Simulation summary

crystal & symmetry & system & method & result \\
\hline
Nd$_6$C$_3$F$_2$ & C2/m & element: F & r2SCAN, harmonic & lowest optical phonon at Γ (negative if imaginary) by r2SCAN 99 cm⁻¹; highest phonon at Γ without the LO shift by r2SCAN 429 cm⁻¹; lowest phonon among the waves that double the cell (negative if imaginary) by r2SCAN 38 cm⁻¹; most imaginary phonon (negative, or 0 if there is none) by r2SCAN 0 cm⁻¹; top of the phonon spectrum by r2SCAN 472 cm⁻¹; mean phonon frequency by r2SCAN 198 cm⁻¹ \\
Er3Pt2Si3 & Cmcm & - & r2SCAN & energy of formation -1.2 eV per atom \\
Mo$_2$RuSe$_4$ & P-1 & - & r2SCAN+rVV10 & lattice thermal conductivity in its best direction at 300 K by the Boltzmann equation in r2SCAN 11.13 W/(m K); share of the lattice thermal conductivity in r2SCAN with dispersion forces at 300 K that is left in grains of 50 nm 30 % \\
MnTl$_3$O$_6$ & R-3 & - & HSE06 & theoretical band gap 0.0 eV \\
AlCdAgTe$_3$ & Cm & - & r2SCANh & theoretical least direct gap 1.44 eV; theoretical band gap with spin-orbit coupling 1.34 eV; density 5.43 g/cm³; energy above competing phases 22 meV/atom \\
CuCa & P2$_1$/m & - & r2SCAN & bulk modulus 40 GPa \\
InMg$_2$N & P6$_3$/mmc & - & HSE06 & theoretical band gap 0.0 eV \\
Sb2Se2S & Pnma & - & HSE06+D3 & volume 25 Å³ per atom \\
Nb8Ru & I4/mmm & - & PBEsol with the coupling to phonons & Sommerfeld coefficient γ 30.77 mJ/(mol K²) \\
Nb$_2$LiO$_5$ & Cmcm & (023) surface plane & r2SCAN & surface energy 0.8 J/m² \\
ZnBeGe2N4 & I-4 & - & Boltzmann equation in r2SCAN & share of the lattice thermal conductivity that is tunnelling between modes at 300 K by the Boltzmann equation in r2SCAN 0.20 %; ratio of the best direction's lattice thermal conductivity to the worst's at 300 K by the Boltzmann equation in r2SCAN 1.22; lattice thermal conductivity in its worst direction at 300 K by the Boltzmann equation in r2SCAN 47.41 W/(m K); mean width of the phonons, as a share of their frequency, at 300 K by the Boltzmann equation in r2SCAN 0.34 %; mean lattice thermal conductivity in r2SCAN at 300 K 50.9 W/(m K) \\
CdBeS2 & I-42d & - & r2SCAN & static permittivity 9 \\